Simulation summary

According to HSE06 on r2SCAN geometries, an O atom (bonded to 1 In and 2 Ga at 1.81 to 2.13 Å) in low-density amorphous structure of InGaZnO4 at 4.75 grams per cubic centimetre (defect-free, quenched sample 7) (remark: such values missed their lab check; a learned potential made the glass) has a ¹⁷O quadrupole coupling C_Q (eQV_zz/h) of 4.96 MHz.